Calculated properties

When rock-salt NpS is calculated with DFT (r2SCAN), the magnetic moment is 2.05 μB per atom.
When FePt4Ni3(100) surface in I4/mmm (film thickness 5.7 Å) is calculated with DFT (PBEsol), the magnetic moment is 0.80 μB per atom.
We ran DFT (PBEsol) on BaMnAs2O8(100) surface in C2/m (film thickness 12.1 Å) (remark: not the ground state) and found that its magnetic moment is 0.14 μB per atom.
When Mn2FePdNi2(110) surface in P4mm (film thickness 5.8 Å) is calculated with DFT (r2SCAN), the magnetic moment is 2.21 μB per atom.